rev-vdW-DF2 run on Mo((CH3)3CN)2Cl2(ads) → Mo((CH3)3CN)2Cl(ads) + Cl(ads) on the Mo(110) surface precovered with 14.3 Zn atoms per nm², 1.75 nm² cell (remark: this method missed its lab check on clean surfaces' barriers; the clean surface's value is doubtful) finished: change in transition-state energy from the clean surface, with both energies relative to the gas = 4.04 eV
RPBE//rev-vdW-DF2 run on elementary step *H2O → *OH + *H on Rh(211) in the presence of 1.7 adsorbed MeCp per nm², 1.78 nm² cell (remark: the layer has a lower arrangement that the search missed; counts from the reactant's rearranged layer; the clean surface's cell may differ in width) finished: change in transition-state energy from the clean surface, with both energies relative to the gas = 0.12 eV
optB88-vdW//rev-vdW-DF2 run on reaction Si3H8* → SiH3SiH2* + SiH3* on Co/Si-terminated CoSi(100) precovered with 1.9 (EtCp) per nm², 1.56 nm² cell (remark: the same calculation in rev-vdW-DF2 missed its lab check on clean surfaces' barriers; the clean surface's cell may differ in width) finished: change in transition-state energy from the clean surface, with both energies relative to the gas = 0.53 eV
rev-vdW-DF2 run on reaction CoCp(CO)2* → Co(CO)2* + (Cp)* on Si-terminated CoSi2(111) precovered with 16.1 Si per nm², 1.49 nm² cell (remark: this method missed its lab check on clean surfaces' barriers; DFT didn't follow the whole path; the clean surface's value is doubtful; it binds differently on the clean surface) finished: change in transition-state energy from the clean surface, with both energies relative to the gas = 0.14 eV
r2SCAN+rVV10//rev-vdW-DF2 run on SiH3Cl* → SiH2Cl* + H* on the Si-terminated TaSi2(10-12) surface with 3.9 N(CH3)2/nm² preadsorbed, 1.53 nm² cell (remark: the same calculation in rev-vdW-DF2 missed its lab check on clean surfaces' barriers; the saddle has no imaginary mode on a rigid slab; the layer rearranges into a higher form than its reference, and a lower one may exist; it binds differently on the clean surface) finished: change in transition-state energy from the clean surface, with both energies relative to the gas = 0.84 eV
optB88-vdW//rev-vdW-DF2 run on the reaction Si3H8* → SiH3SiHSiH3* + H* on Si-terminated MnP-type RhSi(011) (axes b < a < c) precovered with 4.4 PF3 per nm², 1.58 nm² cell (remark: the same calculation in rev-vdW-DF2 missed its lab check on clean surfaces' barriers; the clean surface was searched harder than the layer; it binds differently on the clean surface) finished: change in transition-state energy from the clean surface, with both energies relative to the gas = 0.33 eV
optB88-vdW//rev-vdW-DF2 run on decomposition of SiH3Cl* to SiH2Cl* + H* over Ni/Si-terminated NiSi(111) in the presence of preadsorbed atomic chlorine (6.9 atoms/nm²), 1.16 nm² cell (remark: the same calculation in rev-vdW-DF2 missed its lab check on clean surfaces' barriers; the clean surface's value is doubtful; it binds differently on the clean surface) finished: change in transition-state energy from the clean surface, with both energies relative to the gas = 0.50 eV
rev-vdW-DF2 run on the reaction Ni(CH2CHCH2)2* → Ni(CH2CHCH2)(CH2CHCH)* + H* on Ni-terminated δ-Ni2Si(100) (axes b < a < c) precovered with 7.6 H per nm², 1.05 nm² cell (remark: this method missed its lab check on clean surfaces' barriers; the layer rearranges into a higher form than its reference, and a lower one may exist; it binds differently on the clean surface) finished: change in transition-state energy from the clean surface, with both energies relative to the gas = 0.77 eV
r2SCAN+rVV10//rev-vdW-DF2 run on the reaction Sc(MeCp)3* → Sc(cyclo[C(CH2)CHCHCHCH])(MeCp)2* + H* on Al/Sc-terminated Al3Sc(111) precovered with 10.3 Sc per nm², 2.03 nm² cell (remark: the same calculation in rev-vdW-DF2 missed its lab check on clean surfaces' barriers; the surface itself rearranges; only an estimate, as no saddle converged; a reactant or product has no intact minimum; it binds differently on the clean surface) finished: change in transition-state energy from the clean surface, with both energies relative to the gas = -3.45 eV
r2SCAN+rVV10//rev-vdW-DF2 run on the reaction Ru(Me-amd)2(CO)2* → Ru(CH3NC(CH3)NCH2)(Me-amd)(CO)2* + H* on Ru(10-15) precovered with 5.9 Al per nm², 1.69 nm² cell, Me-amd: N,N'-dimethylacetamidinate (remark: the same calculation in rev-vdW-DF2 missed its lab check on clean surfaces' barriers; it binds differently on the clean surface) finished: change in transition-state energy from the clean surface, with both energies relative to the gas = 1.77 eV
rev-vdW-DF2 run on reaction Ir(CH2CHCH2)(CO)3* + O* → Ir(CH2CHCH2)(CO)2* + CO2* on Ir(211) precovered with 7.7 O per nm², 1.82 nm² cell (remark: this method missed its lab check on clean surfaces' barriers; the barrier may be too high, as the path starts above the reactants' lowest state; a lower path, on which other bonds change too, may exist; the clean surface's cell may differ in width) finished: change in transition-state energy from the clean surface, with both energies relative to the gas = 3.36 eV
rev-vdW-DF2 run on the reaction Ni(CH2CHCH2)2* → Ni(CH2CHCH2)* + CH2CHCH2* on Al/Ni-terminated NiAl(110) precovered with 22.4 Ni per nm², 0.94 nm² cell (remark: this method missed its lab check on clean surfaces' barriers; the barrier may be too high, as the path starts above the reactants' lowest state; the saddle has no imaginary mode on a rigid slab; the surface itself rearranges; the layer rearranges into a higher form than its reference, and a lower one may exist; the saddle is mainly another motion than the bond's breaking; it binds differently on the clean surface) finished: change in transition-state energy from the clean surface, with both energies relative to the gas = -2.12 eV
RPBE//rev-vdW-DF2 run on the reaction Si3H8* + Br* → SiH3SiH2SiH2* + HBr* on Si-terminated Mo3Si(110) precovered with 7.4 Br per nm², 1.35 nm² cell (remark: the barrier may be too high, as the path starts above the reactants' lowest state; the layer rearranges into a higher form than its reference, and a lower one may exist; it binds differently on the clean surface) finished: change in transition-state energy from the clean surface, with both energies relative to the gas = 4.63 eV
optB88-vdW//rev-vdW-DF2 run on reaction Cu(hfac)(cod)* → Cu(hfac)* + cod* on Al-terminated θ-CuAl2(001) precovered with 21.9 Cu per nm², 1.83 nm² cell, cod: 1,5-cyclooctadiene, hfac: hexafluoroacetylacetonate (remark: the same calculation in rev-vdW-DF2 missed its lab check on clean surfaces' barriers; the barrier may be far too high, as the path may not begin at the reactant's lowest pose; counts from the reactant's rearranged layer; the top may be too high, as its layer is in a higher form than the reactant's; the layer is metastable; only an estimate, as no saddle converged; it binds differently on the clean surface) finished: change in transition-state energy from the clean surface, with both energies relative to the gas = 0.81 eV
RPBE//rev-vdW-DF2 run on SiCl4* ⟶ SiCl3* + Cl* on a 17.7 nm⁻² Pt-precovered, Si-terminated PtSi(011) surface (b < a < c), 1.58 nm² cell (remark: the saddle is mainly another motion than the bond's breaking; it binds differently on the clean surface) finished: change in transition-state energy from the clean surface, with both energies relative to the gas = -0.34 eV
r2SCAN+rVV10//rev-vdW-DF2 run on the reaction Si2H6* + Br* → SiH3SiH2* + HBr* on Si-terminated NbSi2(10-12) precovered with 6.5 Br per nm², 1.53 nm² cell (remark: the same calculation in rev-vdW-DF2 missed its lab check on clean surfaces' barriers; the barrier may be too high, as the path starts above the reactants' lowest state; the surface itself rearranges; the layer rearranges into a higher form than its reference, and a lower one may exist; it binds differently on the clean surface; the clean surface's value is doubtful) finished: change in transition-state energy from the clean surface, with both energies relative to the gas = 2.21 eV
RPBE//rev-vdW-DF2 run on SiH3CH3* dissociation into SiH2CH3* and H* on the Si-terminated (112) surface of tetragonal WSi2 with 12.9 preadsorbed O atoms per nm², 1.24 nm² cell (remark: the surface itself rearranges; may include a further rebuilding of the surface; it binds differently on the clean surface) finished: change in transition-state energy from the clean surface, with both energies relative to the gas = 0.85 eV
RPBE//rev-vdW-DF2 run on the reaction NiCp(NO)* → Ni(NO)* + (Cp)* on Si-terminated NiSi2(111) precovered with 15.6 Ni per nm², 1.15 nm² cell (remark: the surface itself rearranges; the clean surface was searched harder than the layer; it binds differently on the clean surface) finished: change in transition-state energy from the clean surface, with both energies relative to the gas = -0.19 eV
rev-vdW-DF2 run on reaction H2* → 2 H* on Ru/Si-terminated CsCl-type RuSi(110) precovered with 14.4 H per nm², 0.97 nm² cell (remark: this method missed its lab check on clean surfaces' barriers; getting through the layer probably has a higher barrier; it binds differently on the clean surface) finished: change in transition-state energy from the clean surface, with both energies relative to the gas = 0.24 eV
rev-vdW-DF2 run on the reaction H2* + Cl* → HCl* + H* on Al/Ir-terminated IrAl(110) precovered with 7.8 Cl per nm², 1.02 nm² cell (remark: this method missed its lab check on clean surfaces' barriers; the layer rearranges into a higher form than its reference, and a lower one may exist; the clean surface's value is doubtful; it binds differently on the clean surface) finished: change in transition-state energy from the clean surface, with both energies relative to the gas = 0.79 eV
r2SCAN+rVV10//rev-vdW-DF2 run on the reaction Al(CH3)2Cl* → Al(CH3)2* + Cl* on Al-terminated Al3Ti(110) precovered with 8.6 Br per nm², 1.4 nm² cell (remark: the same calculation in rev-vdW-DF2 missed its lab check on clean surfaces' barriers; the layer has a lower arrangement that the search missed; the surface itself rearranges; counts from the reactant's rearranged layer; the top may be too high, as its layer is in a higher form than the reactant's; may include a further rebuilding of the surface; it binds differently on the clean surface; the clean surface's value is doubtful) finished: change in transition-state energy from the clean surface, with both energies relative to the gas = 2.38 eV